Compound & Method & Remark & Formation energy of substitutional Zr on the Mo site (referenced to the elemental solids) [eV] & E_segr from a like site at 4.6 Å depth to this site (negative if exothermic) [eV] \\
\hline
substitutional Zr at the Mo site 2.4 Å below the Si-terminated (10-11) surface of hexagonal MoSi2 & BEEF-vdW on rescaled rev-vdW-DF2 geometries & the same calculation in rev-vdW-DF2 missed its lab check on pure metals & 0.37 & 0.11 \\